First-principles data

An ordered monolayer of the aminosilane C6H17NSi (O-H* + R-SiMe2(NMe2) → O-SiMe2R* + HNMe2, R = ethyl) on α-quartz SiO<sub>2</sub>(0001) surface with a geminal silanol density of 9.7 nm⁻² (coverage 2.44 molecules nm⁻², 2 per surface cell) was studied in optB88-vdW on rev-vdW-DF2 geometries (remark: this kind of calculation missed its lab check; such changes were mostly too negative), where its change in work function on coating (the step in the vacuum level, with no band bending) equals -1.01 eV.
Within r2SCAN+rVV10 on rev-vdW-DF2 geometries, an ordered monolayer of the carboxylic acid C11H5F17O2 (R-COOH → RCOO* + ½ H2, R = 1H,1H,2H,2H-perfluorodecyl) on adsorbate-free Cu(100) surface (coverage 3.16 molecules nm⁻², 1 per surface cell) (remark: this kind of calculation missed its lab check; such changes were mostly too negative) is found to have a change in work function on coating of 0.58 eV.